At the harmonic transition-state theory on optB88-vdW//rev-vdW-DF2 level, breakdown of Mo(CO)₆ already adsorbed on molybdenum (110) into Mo(CO)₅* and CO* (remark: the same calculation in rev-vdW-DF2 missed its lab check on barriers) shows a log10 of the forward rate constant in s⁻¹ (200 °C) of 12.4, a log10 of the forward rate constant in s⁻¹ (300 °C) of 12.5, a log10 of the forward rate constant in s⁻¹ (400 °C) of 12.5, a log10 of the backward rate constant in s⁻¹ (300 °C, per site at unit coverages) of 2.7 and a log10 of the reaction probability per collision from the gas (300 °C) of 0.0. At the harmonic transition-state theory on r2SCAN+rVV10//rev-vdW-DF2 level, CCCHO* + O* → CCCO* + OH* on Rh(211) (remark: the same calculation in rev-vdW-DF2 missed its lab check on barriers; the slab's lower magnetic state isn't used) shows a log10 of the forward rate constant in s⁻¹ (200 °C, per site at unit coverages) of 1.4, a log10 of the forward rate constant in s⁻¹ (300 °C, per site at unit coverages) of 3.5, a log10 of the forward rate constant in s⁻¹ (400 °C, per site at unit coverages) of 4.9 and a log10 of the backward rate constant in s⁻¹ (300 °C, per site at unit coverages) of -2.1. According to harmonic transition-state theory on RPBE//rev-vdW-DF2, CF₃C(O)CC(O)O* dissociation to CF₂C(O)CC(O)O* + F* at the (111) surface of copper has a log10 of the forward rate constant in s⁻¹ (200 °C) of 2.3, a log10 of the forward rate constant in s⁻¹ (300 °C) of 4.2, a log10 of the forward rate constant in s⁻¹ (400 °C) of 5.5 and a log10 of the backward rate constant in s⁻¹ (300 °C, per site at unit coverages) of 10.4. At the harmonic transition-state theory on rev-vdW-DF2 level, the reaction CH3C(CH3)NH* → CH3C(CH3)N* + H* on Si-terminated TaSi2(10-12) (remark: this method missed its lab check on barriers; the surface itself rearranges) shows a log10 of the forward rate constant in s⁻¹ (200 °C) of 5.1, a log10 of the forward rate constant in s⁻¹ (300 °C) of 6.6, a log10 of the forward rate constant in s⁻¹ (400 °C) of 7.6, a log10 of the backward rate constant in s⁻¹ (300 °C, per site at unit coverages) of 1.4 and a log10 of the reaction probability per collision from the gas (300 °C) of 0.0. According to harmonic transition-state theory on r2SCAN+rVV10//rev-vdW-DF2, the reaction cyclo[CH(Si)CHCHCHCH]* → (Cp)* + Si* on Si/Ti-terminated C54-TiSi2(131) (axes a < b < c) (remark: the same calculation in rev-vdW-DF2 missed its lab check on barriers; the saddle is mainly another motion than the bond's breaking) has a log10 of the forward rate constant in s⁻¹ (200 °C) of 10.6, a log10 of the forward rate constant in s⁻¹ (300 °C) of 10.9, a log10 of the forward rate constant in s⁻¹ (400 °C) of 11.1 and a log10 of the backward rate constant in s⁻¹ (300 °C, per site at unit coverages) of 2.3. At the harmonic transition-state theory on r2SCAN+rVV10//rev-vdW-DF2 level, the formation of TiBr₂* and an adsorbed nitrogen atom from TiNBr₂* on nitrogen/titanium-terminated TiN(100) (remark: the same calculation in rev-vdW-DF2 missed its lab check on barriers) shows a log10 of the forward rate constant in s⁻¹ (200 °C) of -19.2, a log10 of the forward rate constant in s⁻¹ (300 °C) of -13.6, a log10 of the forward rate constant in s⁻¹ (400 °C) of -9.7 and a log10 of the backward rate constant in s⁻¹ (300 °C, per site at unit coverages) of 11.6. At the harmonic transition-state theory on optB88-vdW//rev-vdW-DF2 level, CH₃(ads) → CH₂(ads) + H(ads) on Al-terminated Al₃Ta(110) (remark: the same calculation in rev-vdW-DF2 missed its lab check on barriers) shows a log10 of the forward rate constant in s⁻¹ (200 °C) of -4.0, a log10 of the forward rate constant in s⁻¹ (300 °C) of -1.2, a log10 of the forward rate constant in s⁻¹ (400 °C) of 0.8 and a log10 of the backward rate constant in s⁻¹ (300 °C, per site at unit coverages) of 4.0. At the harmonic transition-state theory on r2SCAN+rVV10//rev-vdW-DF2 level, the reaction Hf(N(CH3)2)2* → Hf(N(CH3)2)* + N(CH3)2* on Hf/N-terminated HfN(100) (remark: the same calculation in rev-vdW-DF2 missed its lab check on barriers; the program warned about an electronic state) shows a log10 of the forward rate constant in s⁻¹ (200 °C) of -3.8, a log10 of the forward rate constant in s⁻¹ (300 °C) of -0.9, a log10 of the forward rate constant in s⁻¹ (400 °C) of 1.1 and a log10 of the backward rate constant in s⁻¹ (300 °C, per site at unit coverages) of 7.9. According to harmonic transition-state theory on r2SCAN+rVV10//rev-vdW-DF2, CH₃NC(CH₃)NCH₂* dissociation to CH₃NC(CH₃)NCH* + H* at the (10-11) surface of ruthenium (remark: the same calculation in rev-vdW-DF2 missed its lab check on barriers) has a log10 of the forward rate constant in s⁻¹ (200 °C) of 11.0, a log10 of the forward rate constant in s⁻¹ (300 °C) of 11.3, a log10 of the forward rate constant in s⁻¹ (400 °C) of 11.6, a log10 of the backward rate constant in s⁻¹ (300 °C, per site at unit coverages) of 5.5 and a log10 of the reaction probability per collision from the gas (300 °C) of 0.0. According to harmonic transition-state theory on rev-vdW-DF2, CH₃N* → CH₃* + N* on Al/Sc-terminated Al₃Sc(111) (remark: this method missed its lab check on barriers) has a log10 of the forward rate constant in s⁻¹ (200 °C) of -5.2, a log10 of the forward rate constant in s⁻¹ (300 °C) of -1.7, a log10 of the forward rate constant in s⁻¹ (400 °C) of 0.7 and a log10 of the backward rate constant in s⁻¹ (300 °C, per site at unit coverages) of -0.6. According to harmonic transition-state theory on RPBE//rev-vdW-DF2, the decomposition of adsorbed SiHCl to adsorbed SiH and adsorbed Cl on silicon-terminated TiSi(210) (indexed with b < c < a) has a log10 of the forward rate constant in s⁻¹ (200 °C) of 10.8, a log10 of the forward rate constant in s⁻¹ (300 °C) of 11.2, a log10 of the forward rate constant in s⁻¹ (400 °C) of 11.4 and a log10 of the backward rate constant in s⁻¹ (300 °C, per site at unit coverages) of 10.9. According to harmonic transition-state theory on rev-vdW-DF2, the reaction Mo(Cp)* → Mo* + (Cp)* on Si-terminated hexagonal MoSi2(10-11) (remark: this method missed its lab check on barriers; only an estimate, as no saddle converged) has a log10 of the forward rate constant in s⁻¹ (200 °C) of -13.5, a log10 of the forward rate constant in s⁻¹ (300 °C) of -8.9, a log10 of the forward rate constant in s⁻¹ (400 °C) of -5.7 and a log10 of the backward rate constant in s⁻¹ (300 °C, per site at unit coverages) of 9.5. According to harmonic transition-state theory on optB88-vdW//rev-vdW-DF2, WO₂Cl* dissociation to WOCl* + O* at the (110) surface of tungsten (remark: the same calculation in rev-vdW-DF2 missed its lab check on barriers) has a log10 of the forward rate constant in s⁻¹ (200 °C) of 11.4, a log10 of the forward rate constant in s⁻¹ (300 °C) of 11.7, a log10 of the forward rate constant in s⁻¹ (400 °C) of 11.9 and a log10 of the backward rate constant in s⁻¹ (300 °C, per site at unit coverages) of 4.6. According to harmonic transition-state theory on r2SCAN+rVV10//rev-vdW-DF2, the elementary step Ti(CH₃)Br₃* → TiBr₃* + CH₃* on Al-terminated γ-phase TiAl(110) (remark: the same calculation in rev-vdW-DF2 missed its lab check on barriers; the slab's lower magnetic state isn't used) has a log10 of the forward rate constant in s⁻¹ (200 °C) of 6.9, a log10 of the forward rate constant in s⁻¹ (300 °C) of 8.1 and a log10 of the forward rate constant in s⁻¹ (400 °C) of 9.0. According to harmonic transition-state theory on RPBE//rev-vdW-DF2, CH₃CHCHC* → CH₂CHCHC* + H* on Al/Ir-terminated IrAl(110) has a log10 of the forward rate constant in s⁻¹ (200 °C) of 9.6, a log10 of the forward rate constant in s⁻¹ (300 °C) of 10.3, a log10 of the forward rate constant in s⁻¹ (400 °C) of 10.8 and a log10 of the backward rate constant in s⁻¹ (300 °C, per site at unit coverages) of 6.9. According to harmonic transition-state theory on r2SCAN+rVV10//rev-vdW-DF2, bond cleavage in adsorbed SiHN(C(CH₃)(NCH(CH₃)₂))(CH(CH₃)₂) yielding the adsorbates iPr-amd and SiH on silicon-terminated NiSi₂(111) (iPr-amd: N,N'-diisopropylacetamidinate) (remark: the same calculation in rev-vdW-DF2 missed its lab check on barriers; the saddle has no imaginary mode on a rigid slab; the saddle is mainly another motion than the bond's breaking) has a log10 of the forward rate constant in s⁻¹ (200 °C) of 4.1, a log10 of the forward rate constant in s⁻¹ (300 °C) of 5.6, a log10 of the forward rate constant in s⁻¹ (400 °C) of 6.6 and a log10 of the backward rate constant in s⁻¹ (300 °C, per site at unit coverages) of 4.4. According to harmonic transition-state theory on RPBE//rev-vdW-DF2, the reaction Ir(hfac)(CO)2* → Ir(hfac)(CO)* + CO* on Ir(211) (hfac: hexafluoroacetylacetonate) has a log10 of the forward rate constant in s⁻¹ (200 °C) of 12.9, a log10 of the forward rate constant in s⁻¹ (300 °C) of 12.9, a log10 of the forward rate constant in s⁻¹ (400 °C) of 12.9, a log10 of the backward rate constant in s⁻¹ (300 °C, per site at unit coverages) of 5.9 and a log10 of the reaction probability per collision from the gas (300 °C) of 0.0. According to harmonic transition-state theory on RPBE//rev-vdW-DF2, the elementary step Al(N(CH₃)₂)2* + RhCl(PF₃)₂* → Al(N(CH₃)₂)2Cl* + Rh(PF₃)₂* on RhAl(110) with mixed Al/Rh termination (remark: only an estimate, as no saddle converged; further bonds break past the saddle) has a log10 of the forward rate constant in s⁻¹ (200 °C, per site at unit coverages) of -2.8, a log10 of the forward rate constant in s⁻¹ (300 °C, per site at unit coverages) of 0.0, a log10 of the forward rate constant in s⁻¹ (400 °C, per site at unit coverages) of 2.0 and a log10 of the backward rate constant in s⁻¹ (300 °C, per site at unit coverages) of -8.6. At the harmonic transition-state theory on rev-vdW-DF2 level, C2 dissociation (C2* → 2 C*) on the Si termination of NbSi₂(10-12) (remark: this method missed its lab check on barriers; the saddle has no imaginary mode on a rigid slab) shows a log10 of the forward rate constant in s⁻¹ (200 °C) of -2.0, a log10 of the forward rate constant in s⁻¹ (300 °C) of 0.6, a log10 of the forward rate constant in s⁻¹ (400 °C) of 2.4 and a log10 of the backward rate constant in s⁻¹ (300 °C, per site at unit coverages) of 2.9. At the harmonic transition-state theory on r2SCAN+rVV10//rev-vdW-DF2 level, CH₃N(CH)CH₂CH(CH₃)O* dissociation to CH₃N(C)CH₂CH(CH₃)O* + H* at the (111) surface of nickel (remark: the same calculation in rev-vdW-DF2 missed its lab check on barriers) shows a log10 of the forward rate constant in s⁻¹ (200 °C) of 12.6, a log10 of the forward rate constant in s⁻¹ (300 °C) of 12.7, a log10 of the forward rate constant in s⁻¹ (400 °C) of 12.7 and a log10 of the backward rate constant in s⁻¹ (300 °C, per site at unit coverages) of 5.9. At the harmonic transition-state theory on r2SCAN+rVV10//rev-vdW-DF2 level, the elementary step *CH₃CCHC → *CH₂CCHC + *H on the Ni/Si-terminated (010) facet of NiSi in the cell setting with b < a < c (remark: the same calculation in rev-vdW-DF2 missed its lab check on barriers) shows a log10 of the forward rate constant in s⁻¹ (200 °C) of 3.1, a log10 of the forward rate constant in s⁻¹ (300 °C) of 4.8, a log10 of the forward rate constant in s⁻¹ (400 °C) of 6.0 and a log10 of the backward rate constant in s⁻¹ (300 °C, per site at unit coverages) of 5.5. According to harmonic transition-state theory on r2SCAN+rVV10//rev-vdW-DF2, the reaction TaH* → Ta* + H* on N-terminated ε-TaN(10-11) (remark: the same calculation in rev-vdW-DF2 missed its lab check on barriers) has a log10 of the forward rate constant in s⁻¹ (200 °C) of 5.9, a log10 of the forward rate constant in s⁻¹ (300 °C) of 7.2, a log10 of the forward rate constant in s⁻¹ (400 °C) of 8.1 and a log10 of the backward rate constant in s⁻¹ (300 °C, per site at unit coverages) of 9.0. According to harmonic transition-state theory on r2SCAN+rVV10//rev-vdW-DF2, the splitting of surface-bound SiH₂OC(CH₃)(CHC(CH₃)(O)) into surface-bound acac and SiH₂ fragments on the RhSi(011) slab terminated by silicon (structure type MnP, cell edges b < a < c) (acac: acetylacetonate) (remark: the same calculation in rev-vdW-DF2 missed its lab check on barriers) has a log10 of the forward rate constant in s⁻¹ (200 °C) of 1.4, a log10 of the forward rate constant in s⁻¹ (300 °C) of 3.8, a log10 of the forward rate constant in s⁻¹ (400 °C) of 5.5 and a log10 of the backward rate constant in s⁻¹ (300 °C, per site at unit coverages) of 10.6. According to harmonic transition-state theory on rev-vdW-DF2, the reaction SiF* + H* → HF* + Si* on Si-terminated Mo₅Si₃(110) (remark: this method missed its lab check on barriers) has a log10 of the forward rate constant in s⁻¹ (200 °C, per site at unit coverages) of -12.3, a log10 of the forward rate constant in s⁻¹ (300 °C, per site at unit coverages) of -7.8, a log10 of the forward rate constant in s⁻¹ (400 °C, per site at unit coverages) of -4.7 and a log10 of the backward rate constant in s⁻¹ (300 °C, per site at unit coverages) of 8.3.